DFT results

r2SCAN+rVV10 predicts that a loss peak (mostly the scissor of NH2 bonded to Si) in the infrared difference spectrum (after less before, reacting groups only, field normal to the surface, 20 cm-1 line width) of the step N-H* + B2H6 → N-B2H5* + H2 on β-Si$_{3}$N$_{4}$(0001) with 6.0 NH$_{2}$/nm² and 6.0 NH/nm² (1.5 nm² supercell) (remark: such values missed their lab check in r2SCAN+rVV10; the product may have lower forms) has a harmonic vibrational wavenumber ν̃ of 1528 cm⁻¹. r2SCAN+rVV10 gives a gain peak (mostly the symmetric Ge-H stretch of GeH2 bonded to two Ge) in the infrared difference spectrum (after less before, reacting groups only, field normal to the surface, 20 cm-1 line width) of the step Ge2H6(g) → Ge2H5* + H* (at the two atoms of one dimer (bare Si and bare Ge)) on Si(001)-(2×1) surface terminated with hydrogen except at the reaction site (2.4 nm² supercell) (remark: the product may have lower forms) a harmonic vibrational wavenumber ν̃ of 2102 cm⁻¹. PBEsol gives the band of the bend of OH bonded to Ga and In (mixed with the bend of NH bonded to C and Si; the lower in wavenumber of 2 such; one mode per cell) at the reacting site before the step O-H* + O-SiH2(NHtBu)* → (O)2SiH2* + tBuNH2 (earlier: SiH2(NHtBu)2 binds at O-H and loses NHtBu as tBuNH2) on InGaZnO$_{4}$ (amorphous, surface OH: 6.9 nm⁻²) (1.2 nm² supercell) (remark: such values missed their lab check in r2SCAN+rVV10; one small patch, and a learned potential made the glass) a harmonic vibrational wavenumber ν̃ of 682 cm⁻¹. r2SCAN+rVV10 predicts that the band of the C-C stretch of CH bonded to two C and Pt (mixed with the bend of CH bonded to two C and Pt; the 2nd highest in wavenumber of 4 such; one mode per cell) at the reacting site after the step Pt(MeCp)Me3 → C9H15Pt* + H* (Pt(MeCp)Me3 dissociates at a C-H bond of the ring's methyl) on Ru(0001), with a quarter layer of O in hcp hollows (2×2) (1.0 nm² cell) (remark: such values missed their lab check in r2SCAN+rVV10; the product may have lower forms) has a harmonic vibrational wavenumber ν̃ of 1377 cm⁻¹ and a harmonic frequency ω of the deuterated analog (D for H) of 1321 cm⁻¹. RPBE gives $\mathrm{N_{Se}}$-$\mathrm{P_{Se}}$ in 2H-WSe$_{2}$ (space group P6$_{3}$/mmc) (2H polytype, at the measured lattice, charge 0, C1 symmetry, local vibrational mode: the 3rd highest of 7) an ω$_{harm}$ of 550 cm⁻¹. r2SCAN gives interstitial H in cubic BAs (space group F-43m) (charge 0, C3v symmetry, local vibrational mode: the 2nd highest of 4, 2-fold degenerate) (remark: may lie within the host's longitudinal optical band) an ω$_{harm}$ of 749 cm⁻¹ and an ω$_{harm}$ (64-site cell, 1 k-point) of 738 cm⁻¹. PBEsol gives the band of the C-H stretch of CH2 bonded to two Mo and O (the lower in wavenumber of 2 such; one mode per cell) at the reacting site after the step OMe* → H2C=O* + H* (earlier: OMe is adsorbed alone) on clean (110) surface of molybdenum (1.1 nm² supercell) (remark: such values missed their lab check in r2SCAN+rVV10; the product may have lower forms) a harmonic vibrational wavenumber ν̃ of 2327 cm⁻¹. r2SCAN+rVV10 predicts that the band of the Si-O stretch of O bonded to two Hf and Si (mixed with the symmetric N-C stretch of CH3 bonded to N; one mode per cell) at the reacting site after the step SiMe2(NMe2)2 → SiMe2(NMe2)* + NMe2* on clean (-111) surface of HfO$_{2}$ in the monoclinic phase (1.3 nm² supercell) (remark: such values missed their lab check in r2SCAN+rVV10; the product may have lower forms) has a harmonic vibrational wavenumber ν̃ of 972 cm⁻¹. PBEsol gives the band of the umbrella of CH3 bonded to Si (one mode per cell) at the reacting site after the step SiH3CH3(g) → SiH2CH3* + H* (at the two atoms of one dimer (bare Si and bare Si)) on clean Si0.25Ge0.75(001)-2×1 (2.5 nm² cell) (remark: the product may have lower forms) a harmonic vibrational wavenumber ν̃ of 1204 cm⁻¹. r2SCAN predicts that $\mathrm{Hf_{La}}$-$\mathrm{H_{i}}$ in hexagonal La$_{2}$O$_{3}$ (space group P-3m1) (charge 0, at a 4-fold site of O, Cs symmetry, local vibrational mode: the 2nd highest of 5) has an ω$_{harm}$ of 924 cm⁻¹, an ω$_{harm}$ (70-site cell, 1 k-point) of 943 cm⁻¹ and an ω$_{harm}$ (defect H → D) of 683 cm⁻¹. r2SCAN+rVV10 predicts that the band of the scissor of CH2 bonded to C and N (mixed with the antisymmetric deformation of CH3 bonded to C; antisymmetric deformation of CH3 bonded to N; the lower in wavenumber of 2 such; one mode per cell) at the reacting site before the step O-H* + (O)2Hf(NEtMe)2* → (O)3Hf(NEtMe)* + HNEtMe (earlier: Hf(NEtMe)4 binds at O-H and loses NEtMe as HNEtMe, then the grafted group loses NEtMe as HNEtMe to another O-H) on SiO$_{2}$ (amorphous, surface OH: 4.1 nm⁻²) (1.5 nm² supercell) (remark: such values missed their lab check in r2SCAN+rVV10; one small patch, and a learned potential made the glass) has a harmonic vibrational wavenumber ν̃ of 1465 cm⁻¹ and a harmonic frequency ω of the deuterated analog (D for H) of 1055 cm⁻¹. r2SCAN predicts that N on P's site next to a vacancy of In in zinc-blende InP (space group F-43m) (charge -3, C3v symmetry, local vibrational mode: the highest of 2, 2-fold degenerate) has an ω$_{harm}$ of 578 cm⁻¹, an ω$_{harm}$ (64-site cell, 1 k-point) of 580 cm⁻¹ and a localised-mode wavenumber in the harmonic approximation for ¹⁵N rather than ¹⁴N on the defect's N site of 559 cm⁻¹. r2SCAN gives $\mathrm{Si_{Ga}}$-$\mathrm{V_{Ga}}$ in GaP (charge -2, Cs symmetry, local vibrational mode: the 4th highest of 4, mostly of atoms other than the defect's Si, in a phonon gap) (remark: its lab check passed, but had no case like this) an ω$_{harm}$ of 282 cm⁻¹ and a wavenumber ν̃ in the harmonic approximation (Si-30 replacing Si-28 on the defect's Si site) of 282 cm⁻¹. r2SCAN gives $\mathrm{Al_{Ga}}$-$\mathrm{V_{Ga}}$ in GaN (charge -1, C1 symmetry, local vibrational mode: the 2nd highest of 5, in a phonon gap) (remark: its lab check passed, but had no case like this) an ω$_{harm}$ of 451 cm⁻¹ and a harmonic frequency ω with nitrogen-15 substituted for one nitrogen-14 atom at a distance of 1.81 Å from the defect's aluminum of 445 cm⁻¹. r2SCAN gives $\mathrm{Si_{Y}}$-$\mathrm{V_{O}}$ in cubic Y$_{2}$O$_{3}$ (space group Ia-3) (charge +3, C1 symmetry, local vibrational mode: the highest of 4) (remark: its lab check passed, but had no case like this) an ω$_{harm}$ of 816 cm⁻¹ and a wavenumber ν̃ in the harmonic approximation (Si-30 replacing Si-28 on the defect's Si site) of 804 cm⁻¹. PBEsol predicts that the band of the antisymmetric C-H stretch of CH3 bonded to Si and W (2 modes per cell) at the reacting site after the step SiMe3(NMe2) → SiMe3* + NMe2* on clean (110) surface of tungsten (1.1 nm² supercell) (remark: such values missed their lab check in r2SCAN+rVV10; the product may have lower forms) has a harmonic freq. (intensity-weighted avg.) of 3040 cm⁻¹. r2SCAN+rVV10 gives the band of the antisymmetric Si-C stretch of CH3 bonded to Si (mixed with the rock of CH3 bonded to Si; 2 modes per cell) at the reacting site after the step O-H* + SiMe3(NMe2) → O-SiMe3* + HNMe2 on Si0.5Ge0.5(100), with OH on each dimer's Si and H on its Ge, on alternate sides of the row (1.2 nm² cell) (remark: one random arrangement of the alloy; the product may have lower forms) a harmonic freq. (intensity-weighted avg.) of 703 cm⁻¹. HSE06 at r2SCAN's lattice gives C on Al's site next to Si on Al's site in α-Al2O3 (space group R-3c) (charge +1, C3 symmetry, local vibrational mode: the only one, 2-fold degenerate) (remark: its lab check passed, but had no case like this) an ω$_{harm}$ of 1156 cm⁻¹. RPBE at r2SCAN's lattice predicts that interstitial H next to interstitial N in wurtzite AlN (space group P63mc) (charge +1, C1 symmetry, local vibrational mode: the 3rd highest of 4, mainly a stretch of N-N) has an ω$_{harm}$ of 1240 cm⁻¹. PBEsol gives $\mathrm{Al_{Ge}}$-$\mathrm{F_{i}}$ in Ge (at the measured lattice, charge -2, C3v symmetry, local vibrational mode: the 2nd highest of 2, 2-fold degenerate) an ω$_{harm}$ (64-site cell, 1 k-point) of 386 cm⁻¹. RPBE at r2SCAN's lattice predicts that $\mathrm{Si_{Zr}}$-$\mathrm{Si_{Zr}}$ in m-ZrO$_{2}$ (charge +1, C1 symmetry, local vibrational mode: the 3rd highest of 3, mainly a stretch of O-Si) (remark: its lab check passed, but had no case like this) has an ω$_{harm}$ (72-site cell, 1 k-point) of 837 cm⁻¹. RPBE at r2SCAN's lattice gives $\mathrm{P_{Si}}$-$\mathrm{V_{Si}}$ in 4H-SiC (4H polytype, charge -3, Cs symmetry, local vibrational mode: the 2nd highest of 3 found about its light atoms, mostly of atoms other than the defect's P, in a phonon gap) (remark: its lab check passed, but had no case like this; the defect has a further local mode, which wasn't calculated) an ω$_{harm}$ of 701 cm⁻¹. PBEsol at r2SCAN's lattice gives $\mathrm{V_{N}}$-$\mathrm{H_{i}}$ in zinc-blende BN (charge 0, C3v symmetry, local vibrational mode: the only one, mainly a stretch of B-H) an ω$_{harm}$ of 3100 cm⁻¹. HSE06 at r2SCAN's lattice gives $\mathrm{Zr_{Sc}}$-$\mathrm{H_{i}}$ in cubic Sc$_{2}$O$_{3}$ (space group Ia-3) (charge 0, C1 symmetry, local vibrational mode: the 3rd highest of 3) an ω$_{harm}$ (80-site cell, 1 k-point) of 857 cm⁻¹. RPBE at r2SCAN's lattice predicts that $\mathrm{V_{Te}}$-$\mathrm{H_{i}}$ in ZnTe (charge +1, C2v symmetry, local vibrational mode: the 3rd highest of 4 found about its light atoms, a bend or wag of H across its bonds to Zn and Zn) has an ω$_{harm}$ (64-site cell, 1 k-point) of 564 cm⁻¹. HSE06 at r2SCAN's lattice gives $\mathrm{Be_{Ga}}$-$\mathrm{V_{As}}$ in CuAu-type InGaAs$_{2}$ (In and Ga in alternate (001) planes (the real alloy is mostly random), charge +2, Cs symmetry, local vibrational mode: the 3rd highest of 3) an ω$_{harm}$ (64-site cell, 1 k-point) of 306 cm⁻¹. r2SCAN predicts that $\mathrm{Al_{Zn}}$-$\mathrm{H_{i}}$ in sphalerite (ZnS) (charge 0, C3v symmetry, local vibrational mode: the highest of 5, mainly a stretch of Al-H) has an ω$_{harm}$ of 1663 cm⁻¹, an ω$_{harm}$ (64-site cell, 1 k-point) of 1670 cm⁻¹ and an ω$_{harm}$ (defect H → D) of 1191 cm⁻¹. HSE06 at r2SCAN's lattice gives $\mathrm{Be_{Ga}}$-$\mathrm{F_{O}}$ in monoclinic Ga$_{2}$O$_{3}$ (charge 0, at a 4-fold site of Ga and a 3-fold site of O, Cs symmetry, local vibrational mode: the highest of 2) (remark: its lab check passed, but had no case like this) an ω$_{harm}$ of 917 cm⁻¹. HSE06 at r2SCAN's lattice predicts that Si on In's site next to interstitial O in bixbyite In2O3 (space group Ia-3) (charge -1, C1 symmetry, local vibrational mode: the 2nd highest of 6 found about its light atoms, mainly a stretch of O-Si) (remark: its lab check passed, but had no case like this; further local modes may be missing) has an ω$_{harm}$ of 919 cm⁻¹.